- ordered AlAs0.5Sb0.5 in R-3m: GGA-PBEsol average DOS within approximately ±0.2 eV of the Fermi level 0.371 states/eV per atom, avg. Fermi velocity vF 8.377 10⁵ m/s, Voigt–Reuss–Hill shear modulus 31.50 GPa, modulus of elasticity (Hill average) 83.16 GPa, stiffness matrix element C11 122.1 GPa, stiffness matrix element C12 52.48 GPa